| Compound | Space group | Case | Functional | Remark | Result |
|---|---|---|---|---|---|
| (011) Rb3NpO4(OH)2·H2O surface | P2_1/c | outermost layer RbO, subsurface half a plane of H and H | r²SCAN | - | displacement of surface oxygen atoms away from the middle of the slab -0.04 Å; displacement of surface rubidium atoms away from the middle of the slab -0.12 Å |
| NaI3O8 | P-4 | interstitial Na, in equilibrium with the phases into which the crystal would decompose | r2SCAN with HSE06 band edges | further charges may be stable | E_form (E_F at midgap) 1.36 eV |
| (001) Cu1 O10 P2 Ti2 surface | P2_1/c | outermost layer Ti, subsurface O | r²SCAN | - | half the trace of the surface stress tensor (tensile positive) -0.2 N/m |
| ScIn(BO3)2 | R-3 | V on Sc's site, in the growth that favours it most | r2SCAN with HSE06 band edges | further charges may be stable | E_form (E_F at midgap) 0.16 eV |
| F6 In2 Zr1 | C2/m | - | HSE06 | - | computed single-layer band gap 4.50 eV |
| Sr4Hf1.143Ti1.857O10 | I4/mmm | chemically disordered alloy | HSE06 | - | computed E_g (with SOC) 3.77 eV; computed smallest direct band-gap energy E_g,dir 4.06 eV; computed bowing parameter b of the energy gap 1.33 eV |
| Cu9Ga4 | P-43m | - | r²SCAN | - | shortest Cu–Cu distance 2.45 Å; shortest Cu–Ga distance 2.45 Å |
| CdZnTe2 | P-4m2 | Li on Cd's site | HSE06 | - | (0/-1) charge transition level above the VBM 0.06 eV; (0/-1) charge transition level below the CBM 1.76 eV |
| (100) Cr1 O4 Sc1 surface | I4_1/amd | outermost layer O, subsurface ScCrO2 | r²SCAN | - | work function 5.62 eV |
| rutile germanium(IV) oxide | - | H_i–H_i center | HSE06 | - | defect magnetic moment μ in the q = +2 state 0 μB |
| (100) Co2 Ga3 Mn1 surface | P4/mmm | outermost layer half a plane of MnCo2, subsurface 3 Ga | r²SCAN | - | half the trace of the surface stress tensor (tensile positive) 0.6 N/m |
| Ca3 Ge2 Sr1 | Pmc2_1 | La_Ca, site 2b at 0.5 0.43 0.04 | r2SCAN with HSE06 band edges | - | number of unpaired electrons per defect of charge +1 0.00; number of unpaired electrons per defect of charge 0 1 |